Task: estimate the rev-vdW-DF2 result for the reaction Ru(Me-amd)2(CO)2(g) + 4 Zn(C2H5)2(g) → Ru(s) + 4 Zn(g) + 10 C2H4(g) + 4 HCN(g) + 2 CO(g) + 7 H2(g) (Me-amd: N,N'-dimethylacetamidinate) (remark: this method missed its lab check, putting depositions too far uphill).
Answer: electronic contribution to the reaction energy 18.17 eV, reaction Gibbs energy at 200 °C with all gaseous species at partial pressures of 1 bar 1.81 eV, reaction Gibbs energy at 300 °C with all gaseous species at partial pressures of 1 bar -1.10 eV and reaction Gibbs energy at 400 °C with all gaseous species at partial pressures of 1 bar -4.01 eV